Calculated properties

According to HISS, O vacancy in a-InGaZnO₄ (remark: a learned potential made the glass; not checked against measurements) has a sample-to-sample standard deviation of the ε(+2/0) charge transition level, each charge state at its most stable site of 0.11 eV.
At the HISS level, H interstitial in 4:2:3 (In:Ga:Zn) amorphous In-Ga-Zn oxide (remark: a learned potential made the glass; not checked against measurements; some of its traps are shallow in r2SCAN, and may ionise in a larger cell) shows a sample-to-sample standard deviation of the ε(+1/-1) charge transition level, each charge state at its most stable site of 0.26 eV.
According to HSE06, interstitial H in amorphous In-Zn oxide (In:Zn = 1:1) (remark: a learned potential made the glass; not checked against measurements; the RPA puts such levels lower in energy; some of its traps are shallow in r2SCAN, and may ionise in a larger cell) has a sample-to-sample standard deviation of the ε(+1/-1) charge transition level, each charge state at its most stable site of 0.23 eV.
According to HISS, an O vacancy in amorphous In-Ga-Zn oxide (In:Ga:Zn = 2:1:3) (remark: a learned potential made the glass; not checked against measurements; some of its traps are shallow in r2SCAN, and may ionise in a larger cell) has a sample-to-sample standard deviation of the ε(+2/0) charge transition level, each charge state at its most stable site of 0.20 eV.